Within r2SCAN meta-GGA, Cs3KCd2Sn2 [Pm] is found to have an electrons per atom (filled shells, Cs 5p) of 6.0, a band centre from the valence band top (filled shells, Cs 5p) of -10.05 eV, an electrons per atom (filled shells, K 3p) of 6.0, a band centre from the valence band top (filled shells, K 3p) of -15.54 eV, an electrons per atom (filled shells, Cd 4d) of 10 and a band centre from the valence band top (filled shells, Cd 4d) of -8.78 eV.
Within r2SCAN+rVV10, C11H11CaNO7 [P-1] is found to have an electrons per atom (filled shells, C 2p) of 2.5, a band centre from the valence band top (filled shells, C 2p) of -5.68 eV, an electrons per atom (filled shells, O 2p) of 4.7, a band centre from the valence band top (filled shells, O 2p) of -4.28 eV, an electrons per atom (filled shells, N 2p) of 2.8 and a band centre from the valence band top (filled shells, N 2p) of -5.06 eV.
Zn3Fe9(PO4)8 [P-1] was studied in r2SCAN+U, where its electrons per atom (filled shells, Zn 3d) equals 10, its band centre from the valence band top (filled shells, Zn 3d) equals -5.76 eV, its electrons per atom (filled shells, Fe 3d) equals 6.2, its band centre from the valence band top (filled shells, Fe 3d) equals -3.22 eV, its electrons per atom (filled shells, P 3p) equals 1.0 and its band centre from the valence band top (filled shells, P 3p) equals -6.89 eV.
Within r2SCAN meta-GGA, Zr5Rh2In4 [Pbam] is found to have an electrons per atom (filled shells, In 5p) of 2.3 and a band centre from the Fermi level (filled shells, In 5p) of -2.83 eV.
Within r2SCAN meta-GGA, RhPt3Al2 [Pmc21] is found to have an electrons per atom (filled shells, Rh 4d) of 8.4, a band centre from the Fermi level (filled shells, Rh 4d) of -2.43 eV, an electrons per atom (filled shells, Pt 5d) of 9.0, a band centre from the Fermi level (filled shells, Pt 5d) of -3.73 eV, an electrons per atom (filled shells, Al 3p) of 2.1 and a band centre from the Fermi level (filled shells, Al 3p) of -4.63 eV.
Within r2SCAN meta-GGA, Ba2RhZrO6 [Fm-3m] is found to have an electrons per atom (filled shells, O 2p) of 5.1 and a band centre from the Fermi level (filled shells, O 2p) of -3.06 eV.
Li4Cd [C2/m] was studied in r2SCAN meta-GGA, where its electrons per atom (filled shells, Cd 4d) equals 10 and its band centre from the Fermi level (filled shells, Cd 4d) equals -8.89 eV.
Within r2SCAN meta-GGA, Os2Al3 [I4/mmm] is found to have an electrons per atom (filled shells, Os 5d) of 7.4, a band centre from the Fermi level (filled shells, Os 5d) of -2.45 eV, an electrons per atom (filled shells, Al 3p) of 2.1 and a band centre from the Fermi level (filled shells, Al 3p) of -4.27 eV.
Within r2SCAN meta-GGA, CeTh3N4 [Cmmm] is found to have an electrons per atom (filled shells, Th 5f) of 0.6, a band centre from the Fermi level (filled shells, Th 5f) of -2.48 eV, an electrons per atom (filled shells, N 2p) of 3.9 and a band centre from the Fermi level (filled shells, N 2p) of -3.46 eV.
LaScMn2Si2C [Cm] was studied in r2SCAN meta-GGA, where its electrons per atom (filled shells, La 5d) equals 2.3, its electrons per atom (filled shells, La 4f) equals 0.2, its band centre from the Fermi level (filled shells, La 4f) equals -2.04 eV, its electrons per atom (filled shells, Sc 3d) equals 1.7, its band centre from the Fermi level (filled shells, Sc 3d) equals -2.20 eV and its electrons per atom (filled shells, Mn 3d) equals 5.7.
Within r2SCAN meta-GGA, Ni5Al3Ge2 [Cmcm] is found to have an electrons per atom (filled shells, Ni 3d) of 8.9, a band centre from the Fermi level (filled shells, Ni 3d) of -2.37 eV, an electrons per atom (filled shells, Al 3p) of 2.3, a band centre from the Fermi level (filled shells, Al 3p) of -4.31 eV, an electrons per atom (filled shells, Ge 4s) of 1.4 and a band centre from the Fermi level (filled shells, Ge 4s) of -9.48 eV.
Within r2SCAN meta-GGA, Ag8Zn3Ga2 [C2/m] is found to have an electrons per atom (filled shells, Ag 4d) of 9.8, a band centre from the Fermi level (filled shells, Ag 4d) of -5.01 eV, an electrons per atom (filled shells, Zn 3d) of 10, a band centre from the Fermi level (filled shells, Zn 3d) of -7.70 eV, an electrons per atom (filled shells, Ga 4s) of 1.5 and a band centre from the Fermi level (filled shells, Ga 4s) of -6.78 eV.
Within r2SCAN meta-GGA, Sc3RhIn2AlGe2 [Amm2] is found to have an electrons per atom (filled shells, In 5p) of 2.3, a band centre from the Fermi level (filled shells, In 5p) of -3.86 eV, an electrons per atom (filled shells, Al 3p) of 2.2, a band centre from the Fermi level (filled shells, Al 3p) of -4.06 eV, an electrons per atom (filled shells, Ge 4s) of 1.3 and a band centre from the Fermi level (filled shells, Ge 4s) of -9.40 eV.
La2Ag2Al [C2/m] was studied in r2SCAN meta-GGA, where its electrons per atom (filled shells, La 5d) equals 2.2, its band centre from the Fermi level (filled shells, La 5d) equals -1.66 eV, its electrons per atom (filled shells, La 4f) equals 0.1, its band centre from the Fermi level (filled shells, La 4f) equals -1.38 eV, its electrons per atom (filled shells, Ag 4d) equals 9.7 and its band centre from the Fermi level (filled shells, Ag 4d) equals -5.22 eV.
Within r2SCAN meta-GGA, Sc2Ag4In3 [P-3m1] is found to have an electrons per atom (filled shells, Sc 3d) of 1.9, a band centre from the Fermi level (filled shells, Sc 3d) of -1.90 eV, an electrons per atom (filled shells, Ag 4d) of 9.8, a band centre from the Fermi level (filled shells, Ag 4d) of -5.44 eV, an electrons per atom (filled shells, In 5s) of 1.2 and a band centre from the Fermi level (filled shells, In 5s) of -6.18 eV.
Within r2SCAN meta-GGA, LaFeZn11 [C2/m] is found to have an electrons per atom (filled shells, La 5d) of 3.4, a band centre from the Fermi level (filled shells, La 5d) of -2.18 eV, an electrons per atom (filled shells, La 4f) of 0.2, a band centre from the Fermi level (filled shells, La 4f) of -1.81 eV, an electrons per atom (filled shells, Fe 3d) of 6.9 and a band centre from the Fermi level (filled shells, Fe 3d) of -2.71 eV.